DFT results

HSE06+D3(BJ) predicts that Hf4S2Se5Te (#6) has a calculated largest gap near EF of 0.235 eV and a calculated energy gap between occupied and unoccupied states of 0.235 eV.

B1WC gives neutral antisite Co on the As sublattice in CoBiAsO5 (#2) (supercell of 32 atoms) (remark: doubtful: the run may have ended in a false, metastable or unconverged electronic or spin state) a calculated largest gap near EF of 0.773 eV, a calculated energy gap between occupied and unoccupied states of 0.773 eV, a net spin magnetic moment per cell of 16 μB and a maximum local spin moment of 2.963 μB.